Computed values

formula & space group & case & functional & result & expt. \\
\hline
Al$_{5}$AsGaP$_{5}$ & #8 & at 3 GPa & HSE06 hybrid DFT & calculated direct gap E$_{g}$,dir 2.506 eV & - \\
ordered In$_{0.5}$Al$_{0.5}$N & #166 & at 2.5 GPa & HSE06 hybrid DFT & calculated direct gap E$_{g}$,dir 3.661 eV & In0.5Al0.5N (alloy, wurtzite, P63mc): optical gap = 2.56 eV (film, sputtered on sapphire, degenerate n-type 10^20-10^21 cm-3, Burstein-Moss shifted) \\
ordered BaSe$_{0.5}$Te$_{0.5}$ & #160 & - & r²SCAN0 & calculated direct gap E$_{g}$,dir 3.906 eV; ΔE (vs. R$\bar{3}$m phase) 91.81 meV/atom & - \\
HfMgN$_{2}$ & #166 & -0.5% uniaxial strain along [0001] & r2SCAN meta-GGA & calculated direct gap E$_{g}$,dir 2.828 eV & - \\